sp-BeP$_2$N$_4$ / a calculation of effective masses (r2SCAN on HSE06's structure, without spin-orbit coupling) / distance from the electrons' edge to the other spin's 0.00 eV / electrons' distance to the next band at their edge 0.00 eV / holes' least distance to the next band, among the states near their edge 0.15 eV / hole mass in the lightest direction 0.82 mₑ / hole mass in the heaviest direction 0.82 mₑ / distance from the holes' edge to the other spin's 0.00 eV
MgZrO3 (R3c) / HSE06 / calculated band gap 6.51 eV
SrPd$_4$Ag$_8$ (I4/mmm) / r2SCAN / volume 18.3 Å³ per atom
RbSeO$_2$F (Pnma) / r2SCAN+rVV10 / magnetic moment 0.00 μB per atom
LiNiZn3 (Cmcm) / r2SCAN / formation energy -0.20 eV per atom
wurtzite-derived Zn$_2$PN$_3$ / r2SCAN / lattice thermal conductivity along a at 300 K by the Boltzmann equation in r2SCAN 29.76 W/(m K) / lattice thermal conductivity along b at 300 K by the Boltzmann equation in r2SCAN 27.01 W/(m K) / lattice thermal conductivity along c at 300 K by the Boltzmann equation in r2SCAN 33.76 W/(m K) / free path beyond which half of the heat is carried at 300 K by the Boltzmann equation in r2SCAN 342.5 nm / mean lattice thermal conductivity with one isotope of each element at 300 K by the Boltzmann equation in r2SCAN 31.61 W/(m K) / share of the heat-carrying phonons' scattering that is by four-phonon collisions at 300 K by the Boltzmann equation in r2SCAN 5.0 %
ordered Hf$_{0.5}$Zr$_{0.5}$Mo$_2$ (F$\bar{4}$3m) / r2SCAN / phonon-limited resistivity at 300 K 12.6 μΩ cm
Ni$_2$ZnAl (Fm$\bar{3}$m) / r2SCAN / volume 11.7 Å³ per atom